Computed values

| crystal | space group | system | theory | transition level above valence band (+1/-1) [eV] | transition level below conduction band (+1/-1) [eV] |
|---|---|---|---|---|---|
| monoclinic AgAcCaTe3 | P2_1/m, monoclinic | N at the Te position (N_Te), reduced coordinates (0.57, 0.25, 0.34), position 2e | HSE | 0.36 | 1.12 |